{"formula": "orthorhombic CsPbBr3", "xc": "HISS", "calculated bandgap [eV]": 4.0}
{"formula": "InGaP2", "sg": "P3m1", "case": "at 1.5 GPa", "xc": "HSE", "calculated bandgap [eV]": 1.6, "expt.": "InGaP2 (phase not stated) at ambient pressure: band gap = 1.8 eV"}